First-principles data

Within PBE, orthorhombic PdPtGe2 (space group Pmc2_1, No. 26) is found to have a formation energy of -0.46 eV/atom.

tetragonal Ca3BaF4Cl4 (space group I4mm, No. 107) was studied in r2SCAN, where its formation energy equals -3.51 eV/atom.

orthorhombic AuTa2Zr (space group Ama2, No. 40) was studied in PET-MAD-S 1.6 (machine-learned potential), where its formation energy equals -0.13 eV/atom.

La2HfTiO7 (space group Imma) was studied in r2SCAN, where its formation energy equals -3.80 eV/atom.

Within PET-OMat-S (machine-learned potential), SiGe (space group R-3m) is found to have a formation energy of 0.02 eV/atom.

Ta3Zr2NbSn2 (space group Pm) was studied in PET-MAD-S 1.6 (machine-learned potential), where its formation energy equals -0.18 eV/atom.

Within MACE-MPA-0 (machine-learned potential), ScGa2AlN4 (space group P2/m) is found to have a formation energy of -0.77 eV/atom.

Within PET-OMat-S (machine-learned potential), Hf2Ni8AsP3 (space group Amm2) is found to have a formation energy of -0.71 eV/atom.

Within MACE-MPA-0 (machine-learned potential), orthorhombic Sn2Cu3Ag3 (space group Pmm2, No. 25) is found to have a formation energy of 0.06 eV/atom.

Within r2SCAN, Si3GeSn2 (space group P3m1) is found to have a formation energy of 0.20 eV/atom.

Within r2SCAN, monoclinic Li2Sb2Se3S (space group Pm, No. 6) is found to have a formation energy of -0.71 eV/atom.

Within PBE, rhombohedral BiNaSeTe (space group R3m, No. 160) is found to have a formation energy of -0.63 eV/atom.

monoclinic Ga2InScO6 (space group Cm, No. 8) was studied in MACE-MPA-0+D3(BJ) (machine-learned potential), where its formation energy equals -2.34 eV/atom.

Within LDA, orthorhombic ordered W0.5Mo0.5Si2 (space group Imma, No. 74) (remark: doubtful: it includes the strain energy of another functional's geometry) is found to have a formation energy of -0.51 eV/atom.

Within r²SCAN+rVV10, hexagonal ordered W0.5Mo0.5Te2 (space group P-6m2, No. 187) (remark: doubtful: it includes the strain energy of another functional's geometry) is found to have a formation energy of -0.19 eV/atom.

Within PBE+D3, rhombohedral SnPb2SiO6 (space group R-3, No. 148) is found to have a formation energy of -1.72 eV/atom.

As measured, AlP (F-43m) has a formation enthalpy of -39.8 kcal/mol (298 K). Within RPBE+D3, zinc-blende aluminium phosphide is found to have a formation energy of -0.65 eV/atom.

Within PBE, Ta5NbC3 (space group Cm) is found to have a formation energy of -0.60 eV/atom.

Within rev-vdW-DF2, a sheet of rhombohedral GeBi2Te4 (space group R-3m, No. 166) (1L) is found to have a formation energy of -0.14 eV/atom.

hexagonal VSc6Te2 (space group P-62m, No. 189) was studied in r²SCAN+rVV10 (remark: doubtful: it includes the strain energy of another functional's geometry), where its formation energy equals -0.63 eV/atom.

Within PBE, trigonal CrPtSb2 (space group P-3m1, No. 164) (remark: doubtful: it includes the strain energy of another functional's geometry) is found to have a formation energy of -0.11 eV/atom.

Within PBE+D3(BJ), monoclinic BiLiCl4 (space group C2/m, No. 12) is found to have a formation energy of -1.37 eV/atom.

monoclinic CuAg2Ir7Co2 (space group Pm, No. 6) was studied in SevenNet-l3i5 (machine-learned potential), where its formation energy equals 0.10 eV/atom.

Experimentally, La2O3 (P-3m1) has a formation enthalpy of -1793.7 kJ/mol, or -3.7181 eV/atom (A-type, 298 K). hexagonal La2O3 (space group P-3m1) was studied in r2SCAN, where its formation energy equals -3.69 eV/atom.